First-principles data

Q: What does r²SCAN+rVV10 give for B_Se in antimonselite (Sb2Se3) (Wyckoff 4c, CN = 5 (Sb), d_avg = 3.00 Å)?
A: The Bader charge of the B atom (defect charge +5) is 1.00 e, the Bader charge of the B atom (defect charge +3) is 0.52 e, the Bader charge of the B atom (defect charge +1) is 0.16 e, the Bader charge of the B atom (defect charge -1) is 0.24 e and the Bader charge of the B atom (defect charge -3) is -0.73 e.

Q: What does r²SCAN+rVV10 give for B_i in ordered Ga0.5Al0.5Sb in P-4m2, No. 115 (alloy with ordered site occupancies)?
A: The Bader charge of the B atom (defect charge -1) is -0.61 e.